First-principles data

formula & case & theory & Bader charge on Er for defect charge state q = +1 [e] & Bader charge on Er for defect charge state q = -1 [e] \\
\hline
rutile titanium(IV) oxide & Er$_{Ti}$ center & r2SCAN & 2.23 & 2.21 \\